- LuNb0.35Ta0.65O4 (C2/c), random alloy: hybrid DFT (HSE06) gaps to the conduction edge at other points (near k = (0.01, 0.2, 0.35)) 5.42 eV, gaps to the conduction edge at other points (zone-boundary point k = (0, 1, 0)) 5.47 eV, gaps to the conduction edge at other points (near k = (0.2, 1, −0.14)) 5.50 eV, gaps to the conduction edge at other points (near k = (0.59, 0, −0.61)) 5.53 eV
- CdGeAs₀.₅P₁.₅ (I4̄2d, #122), statistically disordered mixed crystal: hybrid DFT (HSE06) gaps to the conduction edge at other points (zone-boundary point k = (0.5, 0.5, 0)) 1.78 eV
- In₀.₃₇₈Al₀.₆₂₂As (F4̄3m, #216), statistically disordered mixed crystal: hybrid DFT (HSE06) gaps to the conduction edge at other points (X) 2.06 eV
- Bi₁.₂₅Sb₀.₇₅S₃ (Pnma, #62), statistically disordered mixed crystal: hybrid DFT (HSE06) gaps to the conduction edge at other points (zone-boundary point k = (0, 0, 0.5)) 2.03 eV, gaps to the conduction edge at other points (near k = (0, 0.26, 0)) 2.09 eV
- Mg₀.₆₃₃Zn₀.₃₆₇SiAs₂ (I4̄2d, #122), statistically disordered mixed crystal: hybrid DFT (HSE06) gaps to the conduction edge at other points (near k = (0.07, 0, 1)) 2.09 eV
- La₃Nb₀.₂Sb₀.₈O₇ (Cmcm, #63), statistically disordered mixed crystal: hybrid DFT (HSE06) gaps to the conduction edge at other points (near k = (0, 0.29, 0)) 5.05 eV
- Cu₂CdGeTe₂Se₂ (I4̄2m, #121), statistically disordered mixed crystal: hybrid DFT (HSE06) gaps to the conduction edge at other points (zone-boundary point k = (0.5, 0.5, 0)) 0.95 eV
- Zn₀.₇₅Mg₀.₂₅TiO₃ (R3̄, #148), statistically disordered mixed crystal: hybrid DFT (HSE06) gaps to the conduction edge at other points (near k = (0.13, 0.11, 0.35)) 5.07 eV
- PtSe₀.₂₂₉S₁.₇₇₁ (P3̄m1, #164), statistically disordered mixed crystal: hybrid DFT (HSE06) gaps to the conduction edge at other points (near k = (0.28, 0.33, 0.05)) 1.29 eV, gaps to the conduction edge at other points (near k = (0.11, 0.17, 0.45)) 1.32 eV
- Lu0.1Bi0.9VO4 (I41/a), random alloy: hybrid DFT (HSE06) gaps to the conduction edge at other points (zone-boundary point k = (0.5, 0, 0.5)) 3.37 eV, gaps to the conduction edge at other points (Γ) 3.60 eV
- Zn₀.₆₂₅Mg₀.₃₇₅TiO₃ (R3̄, #148), statistically disordered mixed crystal: hybrid DFT (HSE06) gaps to the conduction edge at other points (near k = (0.13, 0.11, 0.35)) 5.11 eV
- Cu₂.₆₆₇Ag₀.₃₃₃PSe₄ (Pmn2₁, #31), statistically disordered mixed crystal: hybrid DFT (HSE06) gaps to the conduction edge at other points (near k = (0, 0, 0.37)) 1.18 eV